{"formula": "Co4PdNi", "sg": "P3m1, trigonal", "xc": "r2SCAN meta-GGA", "polycrystalline transverse sound velocity [km s⁻¹]": 3.015, "Debye characteristic temperature from elastic data [K]": 444.8}
{"formula": "Y3RhPd2In2Sn", "sg": "Cm, monoclinic", "case": "Rh_Pd⁰ center, 27-atom simulation cell, with respect to the elemental phases", "xc": "r2SCAN meta-GGA", "defect formation enthalpy ΔH_f [eV]": 0.17}
{"formula": "Ba2V3O9", "sg": "P21", "case": "Mo substituting for V (site 2 of 3), 1 in 6", "xc": "HSE06 hybrid DFT", "remark": "doubtful: the run may have ended in a false, metastable or unconverged electronic or spin state", "substitution energy [eV]": 2.24}
{"formula": "Li2UBr6", "sg": "C2/m, monoclinic", "xc": "r2SCAN+SOC", "net magnetization [μ_B/atom]": 0.21}